| Crystal | System | Method | Result |
|---|---|---|---|
| gaseous MoCl(NCMe)2 | name: bis(acetonitrile)chloromolybdenum | ωB97M-V//ωB97X-D3(BJ) | Mo 4d character of the vertically ionized orbital 51 %; Mo 5s character of the vertically ionized orbital 36 %; root-mean-square radius of the orbital emptied on vertical ionisation 1.7 angstrom |
| gaseous MoOBr2 | name: dibromooxomolybdenum | ωB97M-V//ωB97X-D3(BJ) | Mo 4d character of the vertically ionized orbital 59 %; Br 4p character of the vertically ionized orbital 39 %; root-mean-square radius of the orbital emptied on vertical ionisation 1.8 angstrom |
| gaseous MoCl3Br2 | name: dibromotrichloromolybdenum | ωB97M-V//ωB97X-D3(BJ) | Mo 4d character of the vertically ionized orbital 62 %; Cl 3p character of the vertically ionized orbital 21 %; Br 4p character of the vertically ionized orbital 15 %; root-mean-square radius of the orbital emptied on vertical ionisation 1.7 angstrom |
| gaseous MoI | name: molybdenum monoiodide | ωB97M-V//ωB97X-D3(BJ) | Mo 4d character of the vertically ionized orbital 51 %; Mo 5s character of the vertically ionized orbital 38 %; I 5p character of the vertically ionized orbital 9 %; root-mean-square radius of the orbital emptied on vertical ionisation 1.6 angstrom |
| gaseous MoCpCl | name: chloro(cyclopentadienyl)molybdenum | ωB97M-V//ωB97X-D3(BJ) | Mo 4d character of the vertically ionized orbital 84 %; C 2p character of the vertically ionized orbital 14 %; root-mean-square radius of the orbital emptied on vertical ionisation 1.4 angstrom |
| gaseous MoCl4(NCMe) | name: (acetonitrile)tetrachloromolybdenum | ωB97M-V//ωB97X-D3(BJ) | Mo 4d character of the vertically ionized orbital 63 %; Cl 3p character of the vertically ionized orbital 33 %; root-mean-square radius of the orbital emptied on vertical ionisation 1.7 angstrom |
| gaseous Mo(C2H4)(CO)5 | name: pentacarbonyl(ethylene)molybdenum | ωB97M-V//ωB97X-D3(BJ) | Mo 4d character of the vertically ionized orbital 67 %; O 2p character of the vertically ionized orbital 17 %; C 2p character of the vertically ionized orbital 13 %; root-mean-square radius of the orbital emptied on vertical ionisation 1.8 angstrom |
| gaseous MoO2(NH2) | name: amidodioxomolybdenum | ωB97M-V//ωB97X-D3(BJ) | Mo 4d character of the vertically ionized orbital 58 %; Mo 5s character of the vertically ionized orbital 18 %; O 2p character of the vertically ionized orbital 17 %; portion of the vertically ionised orbital falling outside the shells occupied in the free atoms 5 %; root-mean-square radius of the orbital emptied on vertical ionisation 1.4 angstrom |
| gaseous MoO2(NEtMe) | name: (ethylmethylamido)dioxomolybdenum | ωB97M-V//ωB97X-D3(BJ) | Mo 4d character of the vertically ionized orbital 60 %; Mo 5s character of the vertically ionized orbital 18 %; O 2p character of the vertically ionized orbital 16 %; portion of the vertically ionised orbital falling outside the shells occupied in the free atoms 4 %; root-mean-square radius of the orbital emptied on vertical ionisation 1.4 angstrom |
| gaseous MoOCl3 | name: trichlorooxomolybdenum | ωB97M-V//ωB97X-D3(BJ) | Mo 4d character of the vertically ionized orbital 58 %; Cl 3p character of the vertically ionized orbital 35 %; root-mean-square radius of the orbital emptied on vertical ionisation 1.7 angstrom |
| gaseous MoCl3(PMe3)2 | name: trichlorobis(trimethylphosphine)molybdenum | ωB97M-V//ωB97X-D3(BJ) | Mo 4d character of the vertically ionized orbital 69 %; Cl 3p character of the vertically ionized orbital 28 %; root-mean-square radius of the orbital emptied on vertical ionisation 1.7 angstrom |